reactant complex of the gas-phase ligand exchange TaBr5 + Al(N(CH3)2)3 → Ta(N(CH3)2)Br4 + Al(N(CH3)2)2Br, singlet state
functional: ωB97X-D3(BJ)
Al-Br bond distance (bond that forms during the reaction): 2.80 Å
MBO(Al–Br) for the bond formed during the reaction: 0.27

intermediate complex in the ligand exchange MoH(O)$_2$Br + AlH$_3$ → MoH$_2$(O)$_2$ + AlH$_2$Br in the gas phase, singlet state, reacting bonds present: old Mo–Br and new Mo–H only
functional: ωB97X-D3(BJ)
Al-Br bond distance (bond that forms during the reaction): 5.06 Å
MBO(Al–Br) for the bond formed during the reaction: 0.00